Task: estimate the r2SCAN meta-GGA result for Ta2Mo3W3 in Pmmm ((1,1) superlattice).
Answer: average distance between W and its 8 nearest neighbours 2.762 angstrom